Computed values

Compound; Space group; Case; Method; Volume [A^3/atom]
LuScCu2O4; #164; -; r²SCAN; 14
LaRu2Si2N; #139; +1.5% uniaxial strain along [110]; HSE12s; 16
Ag2CdPbS2Se2; Fmm2; -; r2SCAN+SOC; 27
hafnium indium carbide MAX phase; -; at 4 GPa; PET-MAD-S 1.6 (machine-learned potential); 17